Calculated properties

| Crystal | Space group | Case | Theory | Result |
|---|---|---|---|---|
| Ag2S3Si | #36 | - | DFT-LDA | transverse speed of sound in a polycrystal 2.017 km/s; elastic Debye temperature 249.9 K |
| V-Al compound V3Al | #123 | - | DFT (r2SCAN) | lattice constant a 3.067 Å; lattice constant c 5.847 Å; density 5.428 g/cm³; mean distance to the nearest neighbour 2.579 Å; mean distance from V to its 8 nearest neighbours 2.587 Å |
| AsBi3Cd4K2Na2 | #107 | - | DFT (PBEsol) | bulk modulus 24 GPa |
| SrPdH4 (strontium palladium hydride) | #71 | shear strain of +4.5% between the [001] and [100] directions | HSEsol | lowest optical phonon at the zone centre (negative if imaginary) 108.8 cm⁻¹ |